Calculated properties

Compound & Space group & System & Theory & Result & measured \\
\hline
K2Zn3S4 & Ibam & - & r2SCAN+rVV10 & volume per atom 22.2 A^3/atom & - \\
AgZn$_2$InS$_4$ & No. 121 & - & DFT-HSE06 & calculated bandgap 2.22 eV & Ag0.5In0.5ZnS2 (alloy): optical gap = 1.95 eV (solid solution of ZnS and AgInS2) \\
PbCu16B14PoSe32 & I-4 & - & DFT-r2SCAN & volume per atom 18.2 A^3/atom & - \\
Ti$_4$TaN$_4$ & No. 87 & (001) surface plane & RPA, on RPBE's structures & E$_{ads}$^RPA(CO) -2.42 eV & - \\
Hf$_5$TaC$_4$ & No. 12 & - & DFT (LDA) & D$_{calc}$ 13.48 g/cm^3; energy relative to the most stable decomposition products 79 meV per atom; density of states at the Fermi level 0.58 per eV per atom & - \\
BaMg$_4$Si$_3$ & No. 123 & - & DFT-r2SCAN & magnetic moment 0.00 μ_B/atom & - \\
Zr$_8$C$_4$O$_3$ & No. 166 & - & DFT-r2SCAN & volume per atom 13.5 A^3/atom & - \\
CsTl$_3$Bi$_2$ & No. 189 & - & r2SCAN+rVV10 & D$_{calc}$ 8.84 g/cm^3; atomization energy per atom 2.20 eV atom⁻¹; density of states at the Fermi level 0.557 per eV per atom & - \\